DFT results

Compound; Space group; System; Functional; Remark; Result
Al (1 1 0); No. 139; film thickness 10.0 Å; optB86b-vdW; doubtful; density of electronic states g(E) within roughly 0.2 eV on either side of the Fermi level 0.413 states/eV per atom
Hf4C3 (10-11); No. 166; film thickness 5.6 Å; GGA-PBEsol; -; density of electronic states g(E) within roughly 0.2 eV on either side of the Fermi level 0.714 states/eV per atom
BaAu6Ge; No. 166; -; TM; -; density of electronic states g(E) within roughly 0.2 eV on either side of the Fermi level 0.338 states/eV per atom
HfVAu4 (1 1 0); No. 123; film thickness 4.9 Å; GGA-PBEsol; -; "density of electronic states g(E) within roughly 0.2 eV on either side of the Fermi level 0.865 states/eV per atom; spin polarization around the Fermi energy 34.34 %; maximum site-projected spin moment 1.914 μB"
MgScHfFe; No. 99; -; r2SCAN+rVV10; -; "density of electronic states g(E) within roughly 0.2 eV on either side of the Fermi level 0.670 states/eV per atom; avg. Fermi velocity vF 3.808 10⁵ m/s"
CaY2O2 (1 0 0); No. 139; film thickness 7.8 Å; HSE; doubtful; density of electronic states g(E) within roughly 0.2 eV on either side of the Fermi level 0.496 states/eV per atom
Sc2IrCoGa4 (0 1 0); No. 38; film thickness 8.1 Å; GGA-PBEsol; -; density of electronic states g(E) within roughly 0.2 eV on either side of the Fermi level 0.739 states/eV per atom
Mg2YAs2 (10-11); No. 164; film thickness 13.1 Å; BEEF-vdW; -; density of electronic states g(E) within roughly 0.2 eV on either side of the Fermi level 0.394 states/eV per atom
Rh8Sn; I4/mmm; (001) surface, 5.8 Å film; r2SCAN+D3(BJ); doubtful; density of electronic states g(E) within roughly 0.2 eV on either side of the Fermi level 1.701 states/eV per atom
Ta3WMn2 (1 1 0); No. 123; film thickness 8.7 Å; GGA-PBEsol; -; density of electronic states g(E) within roughly 0.2 eV on either side of the Fermi level 0.907 states/eV per atom
W4Rh5Zn; P4/mmm; -; HISS; -; density of electronic states g(E) within roughly 0.2 eV on either side of the Fermi level 0.352 states/eV per atom
TaRu3Co2Al4 (0 1 0); No. 38; film thickness 4.2 Å; r²SCAN; -; "density of electronic states g(E) within roughly 0.2 eV on either side of the Fermi level 0.625 states/eV per atom; spin polarization around the Fermi energy -7.49 %; maximum site-projected spin moment 1.788 μB"
Rh5Cu (1 1 0); No. 12; film thickness 6.8 Å; BEEF-vdW; -; density of electronic states g(E) within roughly 0.2 eV on either side of the Fermi level 1.833 states/eV per atom
LaAg2Zn; R-3m; (11-20) surface, 6.9 Å film; r²SCAN; -; density of electronic states g(E) within roughly 0.2 eV on either side of the Fermi level 0.741 states/eV per atom
NbVFe2 (1 1 0); No. 123; film thickness 7.9 Å; LDA; doubtful; "density of electronic states g(E) within roughly 0.2 eV on either side of the Fermi level 1.207 states/eV per atom; spin polarization around the Fermi energy -25.19 %; maximum site-projected spin moment 0.922 μB"
Ti4Fe5Ga (1 0 1); No. 123; film thickness 11.4 Å; GGA-PBEsol; -; "density of electronic states g(E) within roughly 0.2 eV on either side of the Fermi level 0.529 states/eV per atom; spin polarization around the Fermi energy -12.98 %; maximum site-projected spin moment 2.599 μB"
MnNi3 (1 0 0); No. 139; film thickness 3.5 Å; GGA-PBEsol; -; "density of electronic states g(E) within roughly 0.2 eV on either side of the Fermi level 1.551 states/eV per atom; spin polarization around the Fermi energy -58.23 %; maximum site-projected spin moment 3.753 μB"
LiSr2RuO6; No. 87; -; HSE; -; "density of electronic states g(E) within roughly 0.2 eV on either side of the Fermi level 0.233 states/eV per atom; spin polarization around the Fermi energy 100 %; maximum site-projected spin moment 0.665 μB"
PdNiSn4; P4/mmm; (101) surface, 7.3 Å film; r²SCAN; -; density of electronic states g(E) within roughly 0.2 eV on either side of the Fermi level 0.452 states/eV per atom
Y2Ni6B; No. 225; -; WC; doubtful: the average over energy may be far from the value at the Fermi level itself, and can even change the other way; density of electronic states g(E) within roughly 0.2 eV on either side of the Fermi level 0.691 states/eV per atom
CaPtAl4 (1 1 0); No. 63; film thickness 12.1 Å; MS0; -; density of electronic states g(E) within roughly 0.2 eV on either side of the Fermi level 0.329 states/eV per atom
V3W5 (1 1 0); No. 123; film thickness 6.5 Å; HISS; -; density of electronic states g(E) within roughly 0.2 eV on either side of the Fermi level 0.729 states/eV per atom
ZrCr2Al4 (1 0 1); No. 139; film thickness 11.8 Å; HSE; -; density of electronic states g(E) within roughly 0.2 eV on either side of the Fermi level 0.315 states/eV per atom
Ti6N2O (10-10); No. 162; film thickness 4.5 Å; HSE; -; density of electronic states g(E) within roughly 0.2 eV on either side of the Fermi level 0.446 states/eV per atom
Ni2B (0 0 1); No. 62; film thickness 12.5 Å; GGA-PBEsol; -; density of electronic states g(E) within roughly 0.2 eV on either side of the Fermi level 0.598 states/eV per atom
Fe2Co (1 1 0); No. 139; film thickness 5.9 Å; r²SCAN; -; "density of electronic states g(E) within roughly 0.2 eV on either side of the Fermi level 0.736 states/eV per atom; spin polarization around the Fermi energy -63.04 %; maximum site-projected spin moment 3.087 μB"
Rh5Zn (1 0 1); No. 123; film thickness 10.5 Å; HSE; -; density of electronic states g(E) within roughly 0.2 eV on either side of the Fermi level 0.809 states/eV per atom
Zr2Pt2Ga (1 0 0); No. 15; film thickness 4.4 Å; HSE; -; density of electronic states g(E) within roughly 0.2 eV on either side of the Fermi level 0.414 states/eV per atom
Au3Cu2; No. 139; -; BEEF-vdW; -; density of electronic states g(E) within roughly 0.2 eV on either side of the Fermi level 0.294 states/eV per atom
Ti2Pt3 (0 1 0); No. 63; film thickness 9.5 Å; GGA-PBEsol; -; density of electronic states g(E) within roughly 0.2 eV on either side of the Fermi level 0.764 states/eV per atom
Nb2WSi2 (1 0 0); No. 127; film thickness 13.1 Å; LDA; -; density of electronic states g(E) within roughly 0.2 eV on either side of the Fermi level 0.508 states/eV per atom
H-phase Ti2AlN (10-10); -; film thickness 12.8 Å; HSE; -; density of electronic states g(E) within roughly 0.2 eV on either side of the Fermi level 0.491 states/eV per atom